Task: estimate the LAK on r²SCAN geometries result for an O atom (bonded to 3 Ga at 1.88 to 1.93 Å) in amorphous Ga-Zn oxide (Ga:Zn = 2:1) (defect-free, quenched sample 7) (remark: such values missed their lab check; a learned potential made the glass).
Answer: C_Q(¹⁷O) 5.09 MHz

Task: estimate the r²SCAN with semicore states result for an O atom (bonded to 3 Ga at 1.85 to 1.93 Å) (the higher in coupling of 2 such) in amorphous In-Ga oxide (In:Ga = 1:5) (defect-free, quenched sample 3) (remark: such values missed their lab check; a learned potential made the glass).
Answer: C_Q(¹⁷O) 6.74 MHz